Calculated properties

PBEsol on r2SCAN+rVV10 geometries predicts that a freestanding (201)-oriented antipolar Pbca HfO2 thin film with a thickness of 3 cation layers (10.0 x 5.2 x 5.0 Å reference cell for hkl, uncovered surfaces) (remark: not checked against measurements) has an E(parent bulk) − E(monoclinic P21/c bulk) of 42.3 meV per cation.